DFT results

| Formula | Symmetry | Functional | Remark | Result |
|---|---|---|---|---|
| monoclinic Zr6Pt2C | P2_1/c, No. 14 | r²SCAN | - | density of states at the Fermi level with spin-orbit coupling 0.61 per eV per atom; cohesive energy including spin-orbit coupling 6.46 eV per atom |
| orthorhombic Ti5MoIr6 | Immm, No. 71 | r²SCAN | - | plasma frequency 3.62 eV; root-mean-square Fermi velocity 4.27 ×10⁵ m/s; interconnect figure of merit ρλ 17.4 ×10⁻¹⁶ Ω m²; minimum plasma frequency 3.13 eV; highest plasma frequency ωp in any direction 3.87 eV; product of resistivity and electron mean free path along the most favourable axis 14.0 ×10⁻¹⁶ Ω m² |
| tetragonal Ti2CrNi | P4/mmm, No. 123 | r²SCAN | - | d ln μ/d ln V of the magnetic moment μ 5.23; bulk modulus B 138 GPa |
| monoclinic C10H18N2NiO8 | P2_1/c, No. 14 | r2SCAN+rVV10 | - | elastic constant C11 36.6 GPa; elastic constant C12 11.1 GPa; elastic constant C13 18.4 GPa; elastic constant C22 33.1 GPa; elastic constant C23 13.2 GPa; elastic constant C33 46.3 GPa |
| orthorhombic RhSbSe3 | Pnma, No. 62 | r²SCAN | - | ⟨V_Bader⟩(Rh) 15.9 Å3; ⟨V_Bader⟩(Sb) 24.2 Å3; ⟨V_Bader⟩(Se) 25.2 Å3 |
| monoclinic SrPtSn | C2/m, No. 12 | r²SCAN | - | ⟨V_Bader⟩(Sr) 20.2 Å3; ⟨V_Bader⟩(Pt) 29.3 Å3; ⟨V_Bader⟩(Sn) 30.8 Å3 |
| trigonal CsLiZrCl6 | P-31c, No. 163 | r2SCAN+rVV10 | - | electron density-of-states effective mass 12 mₑ; conduction band effective density of states Nc at room temperature 1.1e+21 per cm³; gap to the next-higher conduction band 0.00 eV; effective mass of a hole (m*h) 11 mₑ; mdh* 13 mₑ; effective density of states in the valence band at room temperature 1.2e+21 per cm³ |
| monoclinic MnInBr2Cl | P2_1/m, No. 11 | r2SCAN+U+rVV10 | - | distance to the convex hull 45 meV/atom; volumetric mass density 4.14 g/cm³ |
| ZrGeO4 | I41/a | r²SCAN | - | energy separation between the two highest valence bands 0.00 eV |
| trigonal BaMgZn2Si2 | P-3m1, No. 164 | r²SCAN | - | absorption cross section per particle volume (C_abs/V) for a small sphere immersed in water, 400 to 700 nm 8.3 μm²/μm³; absorption cross section per particle volume (C_abs/V) for a small sphere immersed in water, 700 to 1350 nm 3.9 μm²/μm³ |
| orthorhombic HoScS3 | Pnma, No. 62 | r2SCAN shifted to the HSE06 gap | 4f levels left out | energy at which direct absorption first reaches 1 per micrometre 3.10 eV; calculated onset energy in excess of the band gap Eg 0.38 eV; energy at which direct absorption first reaches 10 per micrometre 3.33 eV; linear absorption coefficient (direct transitions, 589 nm) 0.00 per μm; ideal solar cell efficiency η (thickness L = 0.5 μm, direct absorption) 3.5 % |
| tetragonal TiNbCu2Sn4 | P4mm, No. 99 | r²SCAN | - | bare intraband plasma frequency ħω_p 2.41 eV; lowest unscreened intraband plasma energy over electric-field directions 1.77 eV; lowest volume plasmon energy Ep 15.46 eV; solar-weighted absorptance of an optically thick sample 44 %; fraction of daylight transmitted by a 10-nm-thick film 16 %; hyperbolic bandwidth 0.00 eV |